r2SCAN gives cleavage on the (211) plane of Al (Fm-3m) (cut between atomic planes 0.81 Å apart) an energy per unit area to pull the two half-crystals rigidly apart by 0.15 Å of 0.064 J m⁻², an energy per unit area to pull the two half-crystals rigidly apart by 0.3 Å of 0.217 J m⁻², an energy per unit area to pull the two half-crystals rigidly apart by 0.45 Å of 0.414 J m⁻², an energy per unit area to pull the two half-crystals rigidly apart by 0.54 Å of 0.542 J m⁻², an energy per unit area to pull the two half-crystals rigidly apart by 0.6 Å of 0.627 J m⁻² and an energy per unit area to pull the two half-crystals rigidly apart by 0.8 Å of 0.898 J m⁻².
r2SCAN gives cleavage along a (100) plane doped with Sn at Cu sites in cubic Cu (Fm-3m) (3.92 Sn per nm² or 1 per 4 primitive cells of the plane, neutral cell, cut between atomic planes 1.79 Å apart) an energy per unit area to pull the two half-crystals rigidly apart by 0.25 Å of 0.242 J m⁻², an energy per unit area to pull the two half-crystals rigidly apart by 0.45 Å of 0.594 J m⁻², an energy per unit area to pull the two half-crystals rigidly apart by 0.52 Å of 0.728 J m⁻², an energy per unit area to pull the two half-crystals rigidly apart by 0.65 Å of 0.976 J m⁻², an energy per unit area to pull the two half-crystals rigidly apart by 0.9 Å of 1.416 J m⁻² and an energy per unit area to pull the two half-crystals rigidly apart by 1.4 Å of 2.051 J m⁻².
PBEsol predicts that cleavage through a sheet of Be on Co sites in the (0001) plane of Co (P63/mmc) (4.78 Be per nm² or 1 per 4 primitive cells of the plane, neutral cell, cut between atomic planes 1.98 Å apart) has an energy per unit area to pull the two half-crystals rigidly apart by 0.25 Å of 0.412 J m⁻², an energy per unit area to pull the two half-crystals rigidly apart by 0.45 Å of 1.049 J m⁻², an energy per unit area to pull the two half-crystals rigidly apart by 0.55 Å of 1.403 J m⁻², an energy per unit area to pull the two half-crystals rigidly apart by 0.65 Å of 1.754 J m⁻², an energy per unit area to pull the two half-crystals rigidly apart by 0.9 Å of 2.571 J m⁻² and an energy per unit area to pull the two half-crystals rigidly apart by 1.4 Å of 3.762 J m⁻².
r2SCAN predicts that cleavage along a (110) plane doped with Ge at Si sites in cubic Si (Fd-3m) (1.19 Ge per nm² or 1 per 4 primitive cells of the plane, neutral cell, cut between atomic planes 1.92 Å apart) has an energy per unit area to pull the two half-crystals rigidly apart by 0.25 Å of 0.239 J m⁻², an energy per unit area to pull the two half-crystals rigidly apart by 0.45 Å of 0.649 J m⁻², an energy per unit area to pull the two half-crystals rigidly apart by 0.65 Å of 1.138 J m⁻², an energy per unit area to pull the two half-crystals rigidly apart by 0.72 Å of 1.316 J m⁻², an energy per unit area to pull the two half-crystals rigidly apart by 0.9 Å of 1.770 J m⁻² and an energy per unit area to pull the two half-crystals rigidly apart by 1.4 Å of 2.868 J m⁻².
r2SCAN gives cleavage along a (111) plane doped with Mg at Rh sites in cubic Rh (Fm-3m) (4.0 Mg per nm² or 1 per 4 primitive cells of the plane, neutral cell, cut between atomic planes 2.19 Å apart) an energy per unit area to pull the two half-crystals rigidly apart by 0.25 Å of 0.401 J m⁻², an energy per unit area to pull the two half-crystals rigidly apart by 0.45 Å of 1.009 J m⁻², an energy per unit area to pull the two half-crystals rigidly apart by 0.49 Å of 1.138 J m⁻², an energy per unit area to pull the two half-crystals rigidly apart by 0.65 Å of 1.646 J m⁻², an energy per unit area to pull the two half-crystals rigidly apart by 0.9 Å of 2.357 J m⁻² and an energy per unit area to pull the two half-crystals rigidly apart by 1.4 Å of 3.357 J m⁻².
r2SCAN predicts that mode I cleavage on (10-10) in hexagonal Be (P63/mmc) (cut between atomic planes 1.31 Å apart) has an energy per unit area to pull the two half-crystals rigidly apart by 0.15 Å of 0.153 J m⁻², an energy per unit area to pull the two half-crystals rigidly apart by 0.3 Å of 0.528 J m⁻², an energy per unit area to pull the two half-crystals rigidly apart by 0.45 Å of 1.013 J m⁻², an energy per unit area to pull the two half-crystals rigidly apart by 0.54 Å of 1.323 J m⁻², an energy per unit area to pull the two half-crystals rigidly apart by 0.6 Å of 1.531 J m⁻² and an energy per unit area to pull the two half-crystals rigidly apart by 0.8 Å of 2.188 J m⁻².